First-principles data

[r2SCAN] LaPd2GeP (P4/mmm, #123): E_f = -0.99 eV/atom
[r2SCAN] BaCu4Se3 (P4/mmm): E_f = -0.65 eV/atom
[HSE06+D3] TaS2Br2 (P-1, #2): E_f = -0.92 eV/atom
[PBE] CsRh2Pb2 (I4/mmm, #139): E_f = -0.04 eV/atom
[r2SCAN] MgMoZnB2 (P3m1, #156): E_f = -0.13 eV/atom
[r2SCAN] BaZnCl4 (Pnna, #52): E_f = -2.18 eV/atom
[r2SCAN+rVV10] alpha-Pb3V2O8 (C2): E_f = -2.11 eV/atom [measured: Pb3V2O8 (P21/c): formation enthalpy = -2374 kJ/mol (298 K)]
[r2SCAN] LaPtAl2 (Cmcm): E_f = -1.02 eV/atom
[r2SCAN+rVV10] TlPd2S3 (R-3m, #166): E_f = -0.44 eV/atom
[r2SCAN] ordered Mg0.5Zn2.5N2 (C2, #5): E_f = -0.13 eV/atom
[r2SCAN] IrPdCu6 (Fm-3m, #225): E_f = 0.00 eV/atom
[PBE] ZrOs2 (P63/mmc): E_f = -0.39 eV/atom
[r2SCAN] wurtz-stannite Ag2CdSnS4: E_f = -0.46 eV/atom [measured: Ag2CdSnS4 (phase not stated): formation enthalpy = -383.3 kJ/mol (298 K)]
[r2SCAN+rVV10] PdGeP (Pbca): E_f = -0.30 eV/atom
[r2SCAN] Lu3NiGa (C2/m, #12): E_f = -0.45 eV/atom
[r2SCAN] TiCo2Ni (P4/mmm): E_f = -0.27 eV/atom